{"compound": "bilayer with HfSe2 on top of ZrS2", "method": "r2SCAN+rVV10 with HSE06 band edges", "band offset CBM(HfSe2) − CBM(ZrS2) [eV]": 0.247}
{"compound": "GaSe on SnS2", "method": "r2SCAN+rVV10 with HSE06 band edges", "band offset CBM(GaSe) − CBM(SnS2) [eV]": 1.544}
{"compound": "bilayer with WSeS on top of MoxW1−xSe2 (x = 0.25)", "method": "r2SCAN+rVV10 with HSE06 band edges", "band offset CBM(WSeS) − CBM(Mo0.25W0.75Se2) [eV]": -0.384}
{"compound": "bilayer with SiH on top of antimonene", "method": "r2SCAN+rVV10 with HSE06 band edges", "band offset CBM(SiH) − CBM(antimonene) [eV]": 0.741}
{"compound": "bilayer with WTe2 on top of WSSe", "method": "r2SCAN+rVV10 with HSE06 band edges", "band offset CBM(WTe2) − CBM(WSSe) [eV]": -0.257}
{"compound": "bilayer with WS2 on top of HgI2", "method": "r2SCAN+rVV10 with HSE06 band edges", "band offset CBM(WS2) − CBM(HgI2) [eV]": 0.079}
{"compound": "bilayer with InSe on top of HfNI", "method": "r2SCAN+rVV10 with HSE06 band edges", "band offset CBM(InSe) − CBM(HfNI) [eV]": -0.180}
{"compound": "bilayer with MoSeTe on top of PdSe2", "method": "r2SCAN+rVV10 with HSE06 band edges", "band offset CBM(MoSeTe) − CBM(PdSe2) [eV]": 0.202}
{"compound": "bilayer with WSeTe on top of WSe2", "method": "r2SCAN+rVV10 with HSE06 band edges", "band offset CBM(WSeTe) − CBM(WSe2) [eV]": 0.312}
{"compound": "bilayer with MoSTe on top of MoTeSe", "method": "r2SCAN+rVV10 with HSE06 band edges", "band offset CBM(MoSTe) − CBM(MoTeSe) [eV]": 0.826}
{"compound": "bilayer with MoSSe on top of PtTeS", "method": "r2SCAN+rVV10 with HSE06 band edges", "band offset CBM(MoSSe) − CBM(PtTeS) [eV]": 1.447}
{"compound": "bilayer with WSe2 on top of GeH", "method": "r2SCAN+rVV10 with HSE06 band edges", "band offset CBM(WSe2) − CBM(GeH) [eV]": -0.356}
{"compound": "ZrSSe on SnS", "method": "r2SCAN+rVV10 with HSE06 band edges", "remark": "unreliable, as it has next to no gap", "band offset CBM(ZrSSe) − CBM(SnS) [eV]": -1.671}
{"compound": "bilayer with WSeS on top of MoxW1−xS2 (x = 0.75)", "method": "r2SCAN+rVV10 with HSE06 band edges", "band offset CBM(WSeS) − CBM(Mo0.75W0.25S2) [eV]": 0.077}
{"compound": "bilayer with MoxW1−xSe2 (x = 0.25) on top of ZrS2", "method": "r2SCAN+rVV10 with HSE06 band edges", "band offset CBM(Mo0.25W0.75Se2) − CBM(ZrS2) [eV]": 1.339}
{"compound": "bilayer with WTe2 on top of PtSeTe", "method": "r2SCAN+rVV10 with HSE06 band edges", "band offset CBM(WTe2) − CBM(PtSeTe) [eV]": 0.044}